The band of the bend of OH bonded to Si (mixed with the Si-O stretch of OH bonded to Si; motion of the slab's own bonds; 4 modes per cell) at the reacting site before the step La-O-H* + HfCl4 → La-O-HfCl3* + HCl (earlier: LaCp3 binds at O-H and loses Cp as CpH, then H2O replaces the grafted group's Cp with OH, releasing CpH (twice)) on α-cristobalite SiO2(101) with a single-silanol density of 4.9 nm⁻² (1.6 nm² cell) was studied in r²SCAN+rVV10 (remark: such values missed their lab check in r2SCAN+rVV10; other bonds also changed, which the equation doesn't show), where its intensity-weighted average harmonic wavenumber equals 955 cm⁻¹.